Simulation summary

Formula, Case, Functional, Remark, Result
RuH(PF2)(PF3)2(ads) → Ru(PF2)(PF3)2(ads) + H(ads) on the Ru(0001) surface, -, rev-vdW-DF2, this method puts whole depositions too far uphill, "energy change of the surface reaction, each species adsorbed on its own 0.04 eV"
bare Si(100) slab with p(2×2) dimer buckling, "etch step XeF2(g) → 2 F (each on 1 Si) + Xe (near the surface, with no covalent bond to it) (XeF2 breaking its Xe-F bond), simulation cell of 1.18 nm²", RPBE//r2SCAN+rVV10, not checked against measurements, reaction energy from separated reactants to product -7.12 eV
"amorphous SiO2 with a methylated surface, used as a model of SiOCH, having 2.8 Si-CH3 and 1.4 OH per square nanometer", "reaction O-H* + Mo(NtBu)2(NMe2)2 → O-Mo(NtBu)2(NMe2)* + HNMe2 (Mo(NtBu)2(NMe2)2 = bis(tert-butylimido)bis(dimethylamido)molybdenum), A = 1.45 nm² per cell", rev-vdW-DF2//r2SCAN+rVV10, not checked against measurements; one patch of a glass that a learned potential made; the slab may have a lower form, "final-state energy with products adsorbed, relative to reactants at infinite separation -1.60 eV; net reaction energy with reactants and products at infinite separation -0.85 eV; by-product desorption energy 0.75 eV"
"loss of one F atom from adsorbed SiF2 to the surface, forming SiF* and F*, on Si-terminated TaSi2(10-12)", -, optB88-vdW//rev-vdW-DF2, not checked against measurements, "energy change of the surface reaction, each species adsorbed on its own -0.07 eV"
CCHCHCHO(ads) → CCHCCHO(ads) + H(ads) on the Mo(321) surface, -, rev-vdW-DF2, not checked against measurements, "energy change of the surface reaction, each species adsorbed on its own -0.45 eV"
*CH2CNCH → *CHCNCH + *H on the Al/Ir-terminated IrAl(110) facet, -, RPBE//rev-vdW-DF2, not checked against measurements, "energy change of the surface reaction, each species adsorbed on its own -0.01 eV"
the reaction Ni(tmeda)Cl2* + SiH3* → Ni(tmeda)Cl* + SiH3Cl* on Si-terminated NiSi2(111), tmeda: tetramethylethylenediamine, rev-vdW-DF2, this method puts whole depositions too far uphill, "energy change of the surface reaction, each species adsorbed on its own -0.88 eV"
CH3Cl* dissociation to CH3* and Cl* on NiSi(010) with mixed Ni/Si termination (indexed with b < a < c), -, RPBE//rev-vdW-DF2, not checked against measurements, "energy change of the surface reaction, each species adsorbed on its own -1.89 eV"
"amorphous Si46N32C26H28 (SiCN:H, [H] = 21 at.%)", "reaction Si-H + H2O → Si-OH + H2 of one molecule with one Si-H bond, for a representative 1.49 Å bond between the Si under attack (bound to 1 H, 1 N, 2 C) and the leaving-group H (bound to 1 Si)", rev-vdW-DF2 on r2SCAN+rVV10 geometries, the same calculation in r2SCAN+rVV10 missed its lab check on reaction energies; the glass is a bond-switching model; other bonds change too; this glass's gap and easiest reactions may be those of defects, "reaction energy E_rxn (w.r.t. the isolated molecule and bare glass, by-product outgassed, negative if downhill) -0.84 eV"
clean W(110), "reaction Hf(OtBu)4 → C16H35HfO4* + H* (by C-H scission; Hf(OtBu)4 = tetrakis(tert-butoxo)hafnium), A = 1.48 nm² per cell", optB88-vdW//r2SCAN+rVV10, not checked against measurements, "final-state energy with products adsorbed, relative to reactants at infinite separation -3.38 eV"
the reaction Al(hfac)(CH3)2* → Al(CH3)2* + hfac* on Rh(111), hfac: hexafluoroacetylacetonate, r2SCAN+rVV10//rev-vdW-DF2, this method puts whole depositions too far uphill; a bond is so stretched that an adsorbate may be little more than its pieces; the slab's lower magnetic state isn't used, "energy change of the surface reaction, each species adsorbed on its own 1.03 eV"
reaction IrCl* → Ir* + Cl* on Ir(111) precovered with 7.8 CO per nm², in-plane cell area 1.03 nm², r2SCAN+rVV10//rev-vdW-DF2, "this method puts whole depositions too far uphill; the layer rearranges into a higher form than its reference, and a lower one may exist", "energy change of the surface reaction, each species adsorbed on its own 0.76 eV"
HfO2 with an amorphous structure, "reaction Hf-O + HF → Hf-F + H-O of one molecule with one Hf-O bond, single 2.08 Å bond picked for low TS energy, attacked Hf 6-fold coordinated by O, leaving O 3-fold coordinated by Hf with its other bonds at 106° and 147° to this one", r2SCAN+rVV10, this method missed its lab check on reaction energies; a learned potential made the glass; other bonds change too; the search is unsure in glasses with a metal; the molecule falls apart with no barrier; the attacked bond doesn't fully break, "energy change on reaction, starting from the free gas and the gas-free glass (negative when favoured) -1.15 eV"
"stepped 4H-SiC(0001) surface with bilayer steps, H-terminated except at the reaction site", "reaction CH3* + H* → CH2* + H2(g) (elimination from an adsorbed fragment; the group's H leaves with the other site's H, and its C atom bonds to that site) at an atom of a step's edge and a top atom bonded to it (C-CH3 and Si-H), A = 2.62 nm² per surface cell", rev-vdW-DF2//r2SCAN+rVV10, not checked against measurements, "overall reaction energy, products separated 2.23 eV; reaction energy to the adsorbed products, before desorption 2.19 eV; product desorption energy 0.04 eV"
the reaction AlBrI2* → AlBrI* + I* on Al-terminated Al3Ta(110), -, RPBE//rev-vdW-DF2, this method puts whole depositions too far uphill, "energy change of the surface reaction, each species adsorbed on its own 0.16 eV"
2×1-reconstructed Si(001) with all other surface sites terminated by H, "reaction SnCl2(g) → SnCl2* (addition to dangling bonds; the Sn atom bridges the two sites) at the two atoms of one dimer (bare Ge and bare Ge), in-plane supercell area of 2.36 nm²", rev-vdW-DF2//r2SCAN+rVV10, not checked against measurements, reaction energy relative to the separated reactants -0.98 eV
reaction AlCpCl2* → AlCpCl* + Cl* on Al-terminated Al3Ti(110), -, RPBE//rev-vdW-DF2, this method puts whole depositions too far uphill, "energy change of the surface reaction, each species adsorbed on its own 0.06 eV"
the reaction CN* → C* + N* on N/Ti-terminated TiN(100), -, optB88-vdW//rev-vdW-DF2, not checked against measurements, "energy change of the surface reaction, each species adsorbed on its own 2.86 eV"
reaction CO* → C* + O* on Al-terminated θ-CuAl2(001) precovered with 10.9 O per nm², in-plane cell area 1.46 nm², RPBE//rev-vdW-DF2, "not checked against measurements; the surface itself rearranges; the layer rearranges into a higher form than its reference, and a lower one may exist; an adsorbed state may be short-lived; the layer has a lower arrangement that the search missed; may include a further rebuilding of the surface", "energy change of the surface reaction, each species adsorbed on its own -2.49 eV"
"model native oxide of Mo: a-MoO3, 4.1 OH nm⁻²", "reaction Hf(NMe2)4 → Hf(NMe2)3* + NMe2* (Hf(NMe2)4 = tetrakis(dimethylamido)hafnium) at a full inhibitor layer of (dimethylamino)trimethylsilane (bound by SiMe3(NMe2) + H* → SiC3H9* + C2H7N; 2.7 per nm²), A = 1.46 nm² per cell", rev-vdW-DF2//r2SCAN+rVV10, "not checked against measurements; a surface atom is drawn up, over an unknown barrier; one patch of a glass that a learned potential made", "final-state energy with products adsorbed, relative to reactants at infinite separation -0.36 eV"
reaction SiH4* + Br* → SiH3* + HBr* on Si-terminated ZrSi2(021) (axes c < a < b), -, RPBE//rev-vdW-DF2, not checked against measurements, "energy change of the surface reaction, each species adsorbed on its own 0.66 eV"
W(CH3)6(a) → W(CH2)(CH3)5(a) + H(a) on the Si-terminated (112) face of the tetragonal polymorph of WSi2, -, optB88-vdW//rev-vdW-DF2, this method puts whole depositions too far uphill, "energy change of the surface reaction, each species adsorbed on its own -1.08 eV"
Cu(111) with 4.6 Br per nm² on its terrace, "etch step *CuBr + *Br → CuBr2(g) (the Cu is an adatom, and takes Br from the terrace), 0.88 nm² cell", r2SCAN+rVV10, not checked against measurements, "reaction energy to the adsorbed products, before desorption -0.36 eV; ΔE_reaction (product adsorbed, most stable form found) -0.53 eV"
OH-terminated amorphous Al2O3 (7.2 OH nm⁻²), "reaction PhPO3H2 → C6H6O3P* + H* (by O-H scission; PhPO3H2 = phenylphosphonic acid), A = 1.11 nm² per cell", r2SCAN+rVV10, not checked against measurements; one patch of a glass that a learned potential made; other bonds change too; the slab has a lower form, reaction energy to the adsorbed products relative to the separated reactants (annealed surface) -2.47 eV
clean Co(0001), "reaction HfCl4 → HfCl3* + Cl*, A = 0.84 nm² per cell", rev-vdW-DF2//r2SCAN+rVV10, not checked against measurements, "final-state energy with products adsorbed, relative to reactants at infinite separation -1.85 eV"
non-crystalline Si3N4 with 4.3 surface NH2 and 4.3 surface NH per square nanometer, "reaction [C2H3O2]* + WF6 → F* + [C2H3O2]WF5 at a full inhibitor layer of acetic acid (bound by AcOH + NH2* → C2H3O2* + NH3; 4.3 per nm²), less one molecule per cell,, A = 1.16 nm² per cell", r2SCAN+rVV10, not checked against measurements; its edge-sharing tetrahedra may be unusually reactive; one patch of a glass that a learned potential made; the slab has a lower form, net reaction energy with reactants and products at infinite separation -0.14 eV
fluorosilicate glass (SiOF) with 7% F (modelled as Si36F8O68), "reaction Si-O + H2O → Si-OH + H-O of one molecule with one Si-O bond, at one 1.63 Å bond picked for a low transition state and for a low product, with the attacked Si bonded to 4 O, and the leaving O to 2 Si at an angle of 123° to the bond", PBE0-D3(BJ) on r2SCAN+rVV10 geometries, the same calculation in r2SCAN+rVV10 missed its lab check on reaction energies; the glass is a bond-switching model, "energy change on reaction, starting from the free gas and the gas-free glass (negative when favoured) -0.37 eV"
ring opening of adsorbed cyclo[CCCHCHCHCHCHCH] to adsorbed CHCHCHCHCCCHCH on the Si-terminated (011) surface of IrSi (lattice parameters b < a < c), -, rev-vdW-DF2, not checked against measurements, "energy change of the surface reaction, each species adsorbed on its own -0.41 eV"
"2×1-reconstructed Ge(001), otherwise H-terminated", "reaction SiH2* → Si* + H2(g) (elimination from an adsorbed fragment; the group's H leaves with one of its own H atoms) bridging neighbouring atoms of two dimers in one row (Ge and Ge), A = 2.56 nm² per surface cell", RPBE//r2SCAN+rVV10, not checked against measurements, "overall reaction energy, products separated 0.99 eV; reaction energy to the adsorbed products, before desorption 1.00 eV; product desorption energy -0.01 eV"
pristine C54-TiSi2(001), "reaction MoO2Cl2 → MoOCl2* + O* at a full inhibitor layer of aniline (bound by aniline → C6H6N* + H*; 4.5 per nm²), A = 1.57 nm² per cell", r2SCAN+rVV10, not checked against measurements; the slab has a lower form, "final-state energy with products adsorbed, relative to reactants at infinite separation -1.13 eV"
dissociation of adsorbed SiN into adsorbed N and Si on Si-terminated tetragonal MoSi2(112), -, optB88-vdW//rev-vdW-DF2, not checked against measurements; the surface itself rearranges, "energy change of the surface reaction, each species adsorbed on its own 0.10 eV"
the reaction cyclo[CH(SiH)CHCHCHCH]* → cyclo[CH(Si)CHCHCHCH]* + H* on Si-terminated PtSi(011) (axes b < a < c), -, r2SCAN+rVV10//rev-vdW-DF2, not checked against measurements, "energy change of the surface reaction, each species adsorbed on its own -0.28 eV"